glassy Ta₁₁.₆Bi₄.₅Te₁₆.₁O₆₇.₈ / r2SCAN+rVV10 (remark: a learned potential made the glass) / volumetric mass density: 6.792 g/cm^3 / Young's modulus: 62.7 GPa / avg. CN of cations: 4.89 / bond length averaged over all bonds: 2.026 Å / ΔEf: -1.92 eV atom⁻¹
amorphous Ge27Te40S33 / r2SCAN with HSE06's shift (remark: a learned potential made the glass) / n at 1550 nm: 3.335
amorphous Sn68Al23Zn9 oxide / r2SCAN with HSE06's shift (remark: a learned potential made the glass) / n at 633 nm: 2.005
glassy GeSbTe (atomic ratio Ge:Sb:Te = 30:18:52) / r2SCAN with HSE06's shift (remark: a learned potential made the glass) / n at 1550 nm: 5.119
glassy Zr₁₂.₉Al₁₂.₅Hf₇.₄Ba₄O₆₃.₂ / r2SCAN+rVV10 (remark: a learned potential made the glass) / volumetric mass density: 5.621 g/cm^3 / Young's modulus: 124 GPa / avg. CN of cations: 5.85 / bond length averaged over all bonds: 2.141 Å / ΔEf: -3.50 eV atom⁻¹
amorphous Hf0.53Ta0.36Ti0.11O2.18 / r2SCAN+rVV10 (remark: a learned potential made the glass) / volumetric mass density: 8.332 g/cm^3 / Young's modulus: 127 GPa / avg. CN of cations: 6.16 / bond length averaged over all bonds: 2.049 Å / ΔEf: -3.42 eV atom⁻¹
glassy Si–Al–La–O–N (24.8 at.% Si, 9.9 at.% Al, 6.6 at.% La, 27.6 at.% O and 31.1 at.% N) / DFT-r2SCAN (remark: a learned potential made the glass) / static relative permittivity εr: 11.4
glassy Ga₁₂.₁In₁₀.₅Zn₁₀.₁Sn₇.₇O₅₉.₅ / DFT-r2SCAN (remark: a learned potential made the glass) / static relative permittivity εr: 14.1
glassy GeAsTeSe (atomic ratio Ge:As:Te:Se = 22:27:36:15) / r2SCAN with HSE06's shift (remark: a learned potential made the glass) / n at 1550 nm: 3.916
amorphous Ga11Ge8Te58.3S22.7 / a learned potential / volumetric mass density: 4.918 g/cm^3 / atom density: 31.12 atoms/nm³ / average CN: 2.612
glassy Al₂₂.₃Si₁₁.₃Y₄.₂O₆₂.₃ / r2SCAN with HSE06's shift (remark: a learned potential made the glass) / calculated Eg (Tauc): 6.16 eV / n at 633 nm: 1.654
amorphous Si41Al30La29 oxynitride with 32% N / DFT-r2SCAN (remark: a learned potential made the glass) / static relative permittivity εr: 13.3
glassy AsSe (atomic ratio As:Se = 8:92) / r2SCAN+rVV10 (remark: a learned potential made the glass) / volumetric mass density: 4.208 g/cm^3 / Young's modulus: 11.5 GPa / mean coordination number (MCN): 2.08 / bond length averaged over all bonds: 2.371 Å / ΔEf: 0.0679 eV atom⁻¹
glassy Al–Hf–O–N (34.4 at.% Al, 9.1 at.% Hf, 30 at.% O and 26.6 at.% N) / r2SCAN+rVV10 (remark: a learned potential made the glass) / volumetric mass density: 4.857 g/cm^3 / Young's modulus: 173 GPa / avg. CN of cations: 4.47 / bond length averaged over all bonds: 1.920 Å / ΔEf: -2.36 eV atom⁻¹
amorphous Si66Al17Y17 oxide / r2SCAN+rVV10 (remark: a learned potential made the glass) / volumetric mass density: 2.862 g/cm^3 / Young's modulus: 77.7 GPa / avg. CN of cations: 4.36 / bond length averaged over all bonds: 1.810 Å / ΔEf: -3.14 eV atom⁻¹
glassy Hf–Zr–La–O–N (23.1 at.% Hf, 9.2 at.% Zr, 3.2 at.% La, 54.8 at.% O and 9.7 at.% N) / r2SCAN+rVV10 (remark: a learned potential made the glass) / volumetric mass density: 8.219 g/cm^3 / Young's modulus: 142 GPa / avg. CN of cations: 6.34 / bond length averaged over all bonds: 2.169 Å / ΔEf: -3.40 eV atom⁻¹
glassy Hf₁₉.₉Ta₇.₁Si₅.₁O₆₇.₈ / DFT-r2SCAN (remark: a learned potential made the glass) / static relative permittivity εr: 16.9
glassy Ge₂Se₃ / DFT-r2SCAN (remark: a learned potential made the glass) / static relative permittivity εr: 13.0
glassy Zr₂₃.₃La₅.₈Si₅.₁O₆₅.₇ / r2SCAN with HSE06's shift (remark: a learned potential made the glass) / calculated Eg (Tauc): 5.28 eV / n at 633 nm: 2.083
glassy GeTeSe (atomic ratio Ge:Te:Se = 40:19.8:40.2) / r2SCAN+D3 (remark: a learned potential made the glass) / formation energy E_f: -0.0999 eV atom⁻¹
glassy Zr–Y–O–N (32.1 at.% Zr, 4.4 at.% Y, 48.9 at.% O and 14.6 at.% N) / r2SCAN+rVV10 (remark: a learned potential made the glass) / volumetric mass density: 5.483 g/cm^3 / Young's modulus: 138 GPa / avg. CN of cations: 6.16 / bond length averaged over all bonds: 2.163 Å / ΔEf: -3.19 eV atom⁻¹
glassy Al₁₉.₅La₁₄.₄Si₅.₁O₆₁ / DFT-r2SCAN (remark: a learned potential made the glass) / calculated Eg including tail states: 4.19 eV
glassy GeSeS (atomic ratio Ge:Se:S = 36:20:44) / r2SCAN with HSE06's shift (remark: a learned potential made the glass; this method failed a lab check: Tauc gap, between like materials) / calculated Eg (Tauc): 2.07 eV
glassy Al–Si–Mg–B–O–N (15.7 at.% Al, 11.7 at.% Si, 10.3 at.% Mg, 7.2 at.% B, 29.2 at.% O and 25.9 at.% N) / r2SCAN+rVV10 (remark: a learned potential made the glass) / bond length averaged over all bonds: 1.823 Å / ΔEf: -2.09 eV atom⁻¹
glassy La₁₈.₉Si₁₁.₃Al₇.₅O₆₂.₃ / a learned potential / volumetric mass density: 4.687 g/cm^3 / atom density: 68.20 atoms/nm³ / cation coordination number (average): 5.661
amorphous Al39Ti37Hf24 oxide / r2SCAN+rVV10 (remark: a learned potential made the glass) / volumetric mass density: 5.201 g/cm^3 / Young's modulus: 138 GPa / avg. CN of cations: 5.38 / bond length averaged over all bonds: 1.945 Å / ΔEf: -3.37 eV atom⁻¹
melt-quenched amorphous MoAlW (atomic ratio Mo:Al:W = 70:18:12) / DFT-r2SCAN (remark: a learned potential made the glass) / volumetric mass density: 9.847 g/cm^3 / mean coordination number (MCN): 12.8 / bond length averaged over all bonds: 2.859 Å / ΔEf: 0.187 eV atom⁻¹
glassy Si–Ca–O–N (33.8 at.% Si, 10.1 at.% Ca, 12.9 at.% O and 43.2 at.% N) / r2SCAN with HSE06's shift (remark: a learned potential made the glass) / calculated Eg (Tauc): 4.83 eV / n at 633 nm: 1.946
amorphous Ge62Ti22Hf10Te6 oxide / r2SCAN+rVV10 (remark: a learned potential made the glass) / volumetric mass density: 4.397 g/cm^3 / Young's modulus: 56.7 GPa / avg. CN of cations: 4.42 / bond length averaged over all bonds: 1.831 Å / ΔEf: -2.20 eV atom⁻¹
glassy Y₂₇Hf₅.₂Ta₄.₈O₆₃ / r2SCAN with HSE06's shift (remark: a learned potential made the glass) / calculated Eg (Tauc): 5.25 eV / n at 633 nm: 2.009
glassy Al–Si–O–N (22.7 at.% Al, 17.8 at.% Si, 39.3 at.% O and 20.2 at.% N) / DFT-r2SCAN (remark: a learned potential made the glass) / formation energy E_f: -2.322 eV atom⁻¹
amorphous Zn75In9W9Sn7 oxide / r2SCAN+rVV10 (remark: a learned potential made the glass) / volumetric mass density: 6.220 g/cm^3 / Young's modulus: 96.3 GPa / avg. CN of cations: 4.67 / bond length averaged over all bonds: 2.003 Å / ΔEf: -1.72 eV atom⁻¹